amorphous form of InGaZnO4, In atom (bonded to 5 O; 3.41 Å from the defect) at an O vacancy holding one H (charge +1; as H on metal; the missing O was bonded to 2 Ga and 1 Zn; nearest metals Zn at 2.2 Å, Ga at 2.2 Å, Ga at 2.4 Å, Zn at 2.8 Å and Ga at 3.2 Å)
functional: r2SCAN
remark: such values missed their lab check, which had only other elements; a learned potential made the glass
¹¹⁵In C_Q: 154 MHz
EFG asymmetry parameter η: 0.14